Simulation summary

[r2SCAN] P1 Ru1 V1 (F-43m): net magnetic moment μ = 0.00 Bohr magnetons per atom
[HSE06+D3] Al2 Be1 S6 Si1 (Cmc21): calculated VBM–CBM gap = 2.60 eV
[r2SCAN+rVV10] O1 Sn1 (P31c), (11-22) face: surface energy = 0.50 J m⁻²
[HSE06, with r2SCAN's spin-orbit correction] Nb1 Rb1 S2 (P63/mmc), wavelength: 850, thickness: 1500, diameter: 20, bias: 2, gap: HSE06, bands: hse06: calculated bandgap of the photodiode absorber = 1.23 eV
[r2SCAN+D4] As1 Pt6 Sb1 Te2 (R3m): bulk modulus B0 = 79 GPa
[HSE06] Cs1 In1 Rb1 Sb2 (Pnma): calculated VBM–CBM gap = 1.27 eV
[r2SCAN] Sb2 Zn1 (I41/amd), (103) face: surface energy = 0.46 J m⁻²
[r2SCAN] Li1 N2 V1 (I-42d): net magnetic moment μ = 0.00 Bohr magnetons per atom
[HSE06] Mg6 Ni1 O8 (Fm-3m): net magnetic moment μ = 0.00 Bohr magnetons per atom
[G0W0@r2SCAN (with r2SCAN's spin-orbit coupling added)] C3 Co1 N3 Sr3 (P63/m): calculated direct QP gap (G₀W₀+SOC) = 2.43 eV, calculated difference between the direct and fundamental band gaps (G0W0+SOC) = 0.34 eV
[r2SCAN with independent particles and HSE06's gap] B3N2 (I-43d): spread of the absorption onset energy E_onset between polarisations = 0.00 eV, IPA optical dielectric constant = 4.67, maximum theoretical power conversion efficiency (PCE) of a solar absorber layer 500 nm thick = 6.8 %, optical absorption coefficient α at 589 nm = 0.00 per μm
[linear response in r2SCAN] C8 Mo3 Ti4 V1 (R-3m): electron-phonon coupling constant λ (r2SCAN) = 0.80